- ordered Zr₀.₅Ti₀.₅Ge₀.₅Si₁.₅ (C2): DFT-r2SCAN density of states within about 0.4 eV of the Fermi level 0.341 states/eV per atom
- Be₄NiSi (F4̄3m), neutral Be on the Si site, 24-atom cell: DFT-PBEsol (remark: doubtful: the average over energy may be far from the value at the Fermi level itself, and can even change the other way) density of states within about 0.4 eV of the Fermi level 0.232 states/eV per atom
- SrTi₂B₂O₇ (R32): DFT-PBEsol lattice constant a 5.101 Å, lattice constant c 24.95 Å, density 2.808 g/cm³, mean distance to the nearest neighbour 1.585 Å, mean distance from Ti to its 4 nearest neighbours 1.912 Å
- CoIrSi₂ (Pmn2₁): DFT-PBEsol density 10.07 g/cm³, mean distance to the nearest neighbour 2.310 Å, lattice constant a 3.019 Å, lattice constant b 5.426 Å, lattice constant c 6.190 Å, mean distance from Ir to its 6 nearest neighbours 2.409 Å
- Cs4IrPtF12 (P-3m1): r2SCANh calculated gap between filled and empty levels 1.736 eV, largest spin moment on one atom 0.555 μB
- AlCu(112̄0) surface (R3̄m), 5.6 Å film: DFT (LDA) work function 4.10 eV
- Ga₂Al₂SiO₈(001) surface (C2/m), 22.5 Å film: DFT-PBE surface energy 1.50 J/m²
- MoSeTe (P3̄m1): rev-vdW-DF2 lattice constant a 3.418 Å, lattice constant c 13.56 Å
- ZrSnSe₄ (P2/m), Sb incorporated on the Sn sublattice, under -3% of biaxial strain in the (100) plane ({0001} on the underlying hexagonal axes), 1 in 4: PET-OMat-S (machine-learned potential) (remark: doubtful: it includes the strain energy of another functional's geometry) substitution energy 0.42 eV
- YAl₃N₄(100) surface (C2/m), 9.9 Å film: DFT-PBE surface energy 1.85 J/m²
- ordered GaTe₀.₅Se₀.₅ (P6₃mc), 2D slab, 3 layers: revTPSS (remark: doubtful) electron affinity 3.76 eV
- GaAs (P3m1), neutral O interstitial, 36-atom cell: DFT-PBEsol largest shift of a host atom 0.472 Å